Simulation summary

- amorphous MgSiO3, reaction Mg-O + H2 → Mg-H + H-O of one molecule with one Mg-O bond, at one 2.03 Å bond picked as typical, with the attacked Mg bonded to 5 O, and the leaving O to 1 Si and 2 Mg at angles of 121° and 124° to the bond: PBE0-D3(BJ) on r2SCAN+rVV10 geometries (remark: a learned potential made the glass) calculated gap of the cell at Γ (before the molecule comes) 6.20 eV, calculated gap of the cell at Γ (with the molecule beside it, before it reacts) 6.24 eV, calculated gap of the cell at Γ (at the transition state) 5.63 eV, calculated gap of the cell at Γ (in the product) 5.57 eV
- carbon-doped oxide (SiCOH) with one CH3 per Si (amorphous Si22C22O33H66 model), reaction Si-O + H2S → Si-SH + H-O of one molecule with one Si-O bond, at one 1.62 Å bond picked as typical, with the attacked Si bonded to 3 O and 1 C, and the leaving O to 2 Si at an angle of 148° to the bond: r2SCAN+rVV10 (remark: the glass is a bond-switching model) calculated gap of the cell at Γ (before the molecule comes) 5.91 eV, calculated gap of the cell at Γ (with the molecule beside it, before it reacts) 5.05 eV, calculated gap of the cell at Γ (at the transition state) 4.28 eV, calculated gap of the cell at Γ (in the product) 5.12 eV
- Hf2Si2O5N2 (amorphous), reaction Si-O + HBr → Si-Br + H-O of one molecule with one Si-O bond, at one 1.61 Å bond picked for a low transition state, with the attacked Si bonded to 3 O and 1 N, and the leaving O to 2 Si at an angle of 176° to the bond: PBE0-D3(BJ) on r2SCAN+rVV10 geometries (remark: a learned potential made the glass; the attacked bond doesn't fully break) calculated gap of the cell at Γ (at the transition state) 4.98 eV, calculated gap of the cell at Γ (in the product) 5.01 eV
- As2Se3 (amorphous), reaction Se-Se + HCl → Se-Cl + H-Se of one molecule with one Se-Se bond, at one 2.33 Å bond picked as typical, with the attacked Se bonded to 1 Se and 1 As, and the leaving Se to 1 Se and 1 As at an angle of 108° to the bond: PBE0-D3(BJ) on r2SCAN+rVV10 geometries (remark: a learned potential made the glass) calculated gap of the cell at Γ (before the molecule comes) 2.53 eV, calculated gap of the cell at Γ (with the molecule beside it, before it reacts) 2.54 eV, calculated gap of the cell at Γ (in the product) 2.52 eV
- Ga2O3 (amorphous), reaction Ga-O + NH3 → Ga-NH2 + H-O of one molecule with one Ga-O bond, at one 1.79 Å bond picked for a low transition state and for a low product, with the attacked Ga bonded to 4 O, and the leaving O to 2 Ga at an angle of 103° to the bond: PBE0-D3(BJ) on r2SCAN+rVV10 geometries (remark: a learned potential made the glass) calculated gap of the cell at Γ (before the molecule comes) 4.58 eV, calculated gap of the cell at Γ (with the molecule beside it, before it reacts) 4.57 eV
- GeS2 (amorphous), reaction Ge-S + HCl → Ge-Cl + H-S of one molecule with one Ge-S bond, at one 2.35 Å bond picked for a low transition state, with the attacked Ge bonded to 2 S, and the leaving S to 2 Ge at an angle of 83° to the bond: PBE0-D3(BJ) on r2SCAN+rVV10 geometries (remark: a learned potential made the glass) calculated gap of the cell at Γ (before the molecule comes) 3.29 eV, calculated gap of the cell at Γ (with the molecule beside it, before it reacts) 3.26 eV
- OSG (SiCOH) with a Si-CH2-Si to Si-O-Si ratio of 1:3 (Si32C16O48H32 cell), reaction Si-O + H2S → Si-SH + H-O of one molecule with one Si-O bond, at one 1.62 Å bond picked as typical, with the attacked Si bonded to 4 O, and the leaving O to 2 Si at an angle of 136° to the bond: PBE0-D3(BJ) on r2SCAN+rVV10 geometries (remark: the glass is a bond-switching model) calculated gap of the cell at Γ (before the molecule comes) 7.17 eV, calculated gap of the cell at Γ (with the molecule beside it, before it reacts) 6.60 eV, calculated gap of the cell at Γ (in the product) 6.57 eV
- In2O3 (amorphous), reaction In-O + HBr → In-Br + H-O of one molecule with one In-O bond, at one 2.24 Å bond picked as typical, with the attacked In bonded to 6 O, and the leaving O to 4 In at angles of 90°, 110° and 167° to the bond: PBE0-D3(BJ) on r2SCAN+rVV10 geometries (remark: a learned potential made the glass; the molecule falls apart with no barrier) calculated gap of the cell at Γ (in the product) 2.84 eV
- normal-density SiO2 continuous random network generated by bond switching, reaction Si-O + HCl → Si-Cl + H-O of one molecule with one Si-O bond, at one 1.62 Å bond picked as typical, with the attacked Si bonded to 4 O, and the leaving O to 2 Si at an angle of 156° to the bond: PBE0-D3(BJ) on r2SCAN+rVV10 geometries (remark: the glass is a bond-switching model; the attacked bond doesn't fully break) calculated gap of the cell at Γ (at the transition state) 6.55 eV, calculated gap of the cell at Γ (in the product) 6.72 eV
- InGaZnO4 (amorphous), reaction Zn-O + NH3 → Zn-NH2 + H-O of one molecule with one Zn-O bond, at one 1.95 Å bond picked for a low transition state and for a low product, with the attacked Zn bonded to 4 O, and the leaving O to 2 Zn, 1 Ga and 1 In at angles of 90°, 104° and 157° to the bond: PBE0-D3(BJ) on r2SCAN+rVV10 geometries (remark: a learned potential made the glass; the attacked bond doesn't fully break; a higher saddle may lie on the way) calculated gap of the cell at Γ (at the transition state) 2.96 eV